{"compound": "CdSnS2", "space_group": "R-3m, No. 166", "method": "DFT-HSE06", "computed energy gap [eV]": 0.63}
{"compound": "BaCuSnSb", "space_group": "Cmcm, No. 63", "method": "DFT-PBEsol", "enthalpy of formation [eV per atom]": -0.55}
{"compound": "AlGaSe5", "space_group": "I-4, No. 82", "method": "DFT-r2SCAN", "static relative permittivity": 24.0}
{"compound": "Sr2Bi2S7", "space_group": "Imma, No. 74", "method": "SevenNet-0 (machine-learned potential)", "remark": "without LO-TO splitting", "top zone-centre optical mode [cm⁻¹]": 295}
{"compound": "NbTaRuC", "space_group": "P-6m2, No. 187", "method": "PET-OMAD-S (machine-learned potential)", "enthalpy of formation [eV per atom]": -0.42}
{"compound": "Ti4TaRu3Al2", "space_group": "P4mm, No. 99", "method": "DFT-r2SCAN", "cell volume per atom [A^3/atom]": 15.3}
{"compound": "MnCo5As", "space_group": "P4/mmm, No. 123", "method": "DFT-HSE06", "remark": "doubtful", "cell volume per atom [A^3/atom]": 13.6}
{"compound": "TaZn2Sb", "space_group": "I-4m2, No. 119", "method": "PBEsol+SOC", "computed energy gap [eV]": 0.00}
{"compound": "RhSn2", "space_group": "I4/mcm, No. 140", "method": "OFR2", "density of states within about 0.2 eV of the Fermi energy [states/eV per atom]": 0.386}
{"compound": "HfTiNS", "space_group": "P63mc", "method": "DFT-HSE06", "remark": "without LO-TO splitting", "top zone-centre optical mode [cm⁻¹]": 564}
{"compound": "BaAuGe2", "space_group": "R-3m, No. 166", "method": "PET-OMat-S (machine-learned potential)", "remark": "without LO-TO splitting", "top zone-centre optical mode [cm⁻¹]": 175}
{"compound": "Ti2CP", "space_group": "P63/mmc", "method": "DFT-HSE06", "density of states within about 0.2 eV of the Fermi energy [states/eV per atom]": 0.428}
{"compound": "AgZn3", "space_group": "I4/mmm", "system": "on the lattice of PdZn3", "method": "DFT-PBEsol", "out-of-plane (c-axis) ρλ product [10⁻¹⁶ Ω m²]": 9.166}
{"compound": "AgAuTlBiCl6", "space_group": "R3", "method": "SG4", "computed energy gap [eV]": 2.05}
{"compound": "Zr3Zn2In", "space_group": "P4/mmm", "method": "DFT-r2SCAN", "softest optical mode frequency at q = 0 (negative if unstable) [cm⁻¹]": 75.09}
{"compound": "ScAuGe", "space_group": "F-43m, No. 216", "system": "+1.6% [111] uniaxial strain, lateral dimensions fixed", "method": "r2SCANh", "computed minimum vertical band gap [eV]": 1.171}